{"compound": "Li4Hf2MoWO12", "space_group": "C2", "method": "rSCAN", "remark": "doubtful: it includes the strain energy of another functional's geometry", "energy of mixing from Li2HfMoO6 and Li2HfWO6 in the C2 structure [meV/atom]": -0.026}